First-principles data

1. vanadium-doped 2H-MoSe2 (P63/mmc) at a doping level of 5.0×10²⁰ atoms/cm³ (3.12% Mo-site substitution), bulk layered host at its undoped r2SCAN+rVV10 lattice constants, regularly spaced neutral dopants, without spin-orbit effects: TASK on r²SCAN+rVV10 geometries (remark: not checked against measurements) energy of the VBM above the Fermi level for the undoped host at the same hole concentration, assuming rigid bands 0.254 eV, Fermi-level density of states N(E_F) for the same number of holes in rigid host bands 3.1e+21 per eV per cm³
2. SiGe:In (F-43m, [In] = 1.5×10²¹ cm⁻³, 6.25% of the Si sublattice), long-range-ordered alloy, regularly spaced neutral dopants, constrained to the pristine r2SCAN cell, no SO coupling: LAK on r²SCAN geometries (remark: not checked against measurements) Fermi energy below the valence band edge for jellium doping of the pure host to the same hole density 0.440 eV